{"compound": "w-aluminum nitride", "system": "substitutional Os on the Al site, charge -1, spin 1, about C3v symmetry, nucleus: Al with 4 N at 1.87 to 1.93 Å, 3.27 Å from the atom with the most spin, mean of 3 alike", "method": "HSE06 hybrid DFT", "remark": "the isotropic part lacks core polarization", "isotropic ²⁷Al hyperfine coupling a [MHz]": 5.24, "axial ²⁷Al hyperfine coupling b (A∥ = a + 2b) [MHz]": 0.48}